Calculated properties

[r2SCAN meta-GGA] orthorhombic BaMg3O4 in Cmmm, no. 65: electron effective mass = 0.32 m0
[DFT (PBEsol)] tetragonal CaHgF4 in P4/mmm, no. 123, (1,1) superlattice: electron effective mass = 0.48 m0
[r2SCAN meta-GGA] MgBeZn2S4 in R3m: electron effective mass = 0.24 m0
[SOGGA] monoclinic YInSe3 in P21/m, no. 11: electron effective mass = 0.22 m0
[r2SCAN meta-GGA] monoclinic CaGeCl4 in C2/m, no. 12: electron effective mass = 0.68 m0
[r2SCAN+D3(BJ)] monoclinic W2S3Te in Pm, no. 6: electron effective mass = 0.55 m0
[HSE06 hybrid DFT] K2Na2ThS4 in C2/m (remark: doubtful): electron effective mass = 0.93 m0
[HLE16] monoclinic Sc2TiSnO7 in Cm, no. 8 (remark: doubtful): electron effective mass = 3.09 m0
[r2SCAN meta-GGA] trigonal TlZnInCl6 in P312, no. 149 (remark: doubtful): electron effective mass = 0.77 m0
[TASK] monoclinic Mg4GeSe3S2 in Cm, no. 8: electron effective mass = 0.14 m0
[r2SCAN meta-GGA] tetragonal V4Rh4Ga2BiSb in I-4, no. 82 (remark: doubtful): electron effective mass = 0.44 m0
[LDA (VWN)] orthorhombic Ag3Cl2At in Imm2, no. 44: electron effective mass = 0.15 m0